First-principles data

Cd2AsI in P3m1, +4.5% shear strain between [0001] and [1-100] by PBE+D3(BJ) -> energy relative to the unstrained cell 0.298 meV/atom, shear stress 0.058 GPa
HfMo5N6 in P-6m2, No. 187 by PET-MAD-S 1.6 (machine-learned potential) -> elastic constant C44 136.5 GPa
hcp Al in P63/mmc, No. 194, (0001) plane strained biaxially by +1% by r2SCAN meta-GGA (remark: without LO-TO splitting) -> highest zone-center phonon 336 cm-1
Cu3Hf in P63/mmc, No. 194 by PET-OMat-S (machine-learned potential) -> bulk modulus 129 GPa
NW in P63mc, No. 186 by RPBE (remark: doubtful) -> mean Fermi velocity 3.790 10⁵ m/s
HfSi2W in Pmmm, No. 47, pressure: 3 GPa by DFT-LDA -> density of states within about 0.2 eV of the Fermi level 0.510 states/eV per atom, mean Fermi velocity 5.553 10⁵ m/s
AlGa2P3 in Cmc21, No. 36, Cmc21 atomic arrangement with 33% mixed pairs by DFT (PBEsol) -> density 3.552 g/cm³, mean distance to the nearest neighbour 2.355 Å, lattice constant a 3.842 Å, lattice constant b 19.96 Å, lattice constant c 6.325 Å
Pb2WTeO8 in I-4 by DFT (PBEsol) (remark: doubtful) -> hole mass (harmonic mean over directions) 1.502 m_e
HKO6V2 in R3, No. 146 by PW91 (remark: doubtful: it includes the strain energy of another functional's geometry) -> formation energy -1.97 eV/atom
Fe6MnPt in P4/mmm, No. 123 by PET-OMat-S (machine-learned potential) -> bulk modulus 156 GPa
HfO6Pb2Zr in Pmm2, No. 25, (001) plane strained biaxially by +2% by DFT-LDA -> calculated smallest direct gap 2.192 eV
Cu2GaInO4 in P-3m1, No. 164, under uniaxial strain of +0.5% in the [0001] direction by DFT (PBEsol) (remark: without LO-TO splitting) -> highest zone-center phonon 716 cm-1
FeNiS4 in P2/m, No. 10, under uniaxial strain of -0.5% in the [100] direction by DFT-LDA -> volume 13.4 Å³/atom
AlCMn3 in Pm-3m, No. 221, ferromagnetic by DFT-LDA (remark: doubtful: it includes the strain energy of another functional's geometry) -> formation energy -0.21 eV/atom
MgAlCH in P4/mmm, No. 123 by rSCAN (remark: doubtful: it includes the strain energy of another functional's geometry) -> formation energy 0.04 eV/atom
Ga2B3P5 in Imm2 by HSE06@PBE -> calculated smallest direct gap 1.526 eV